Calculated properties

## tetragonal LaRh2P2 in #139
DFT (r2SCAN) results
density: 7.59 g/cm³
energy above competing phases: 58 meV/atom
cohesive energy: 5.49 eV/atom
states at Fermi level: 0.84 per eV per atom

## CaCu3V4O12 in Im-3
DFT (r2SCAN) results
density: 5.43 g/cm³
cohesive energy: 5.53 eV/atom
states at Fermi level: 0.30 per eV per atom

## triclinic Na5LiSi2O7 in #1
DFT (r2SCAN) results
density: 2.66 g/cm³
energy above competing phases: 42 meV/atom
cohesive energy: 4.81 eV/atom

## C15 ZrFe2 in Fd-3m
DFT-PBE results
density: 7.76 g/cm³
energy above competing phases: -105 meV/atom
cohesive energy: 5.64 eV/atom
states at Fermi level: 0.71 per eV per atom
experiment: density = 7.69 g/cm³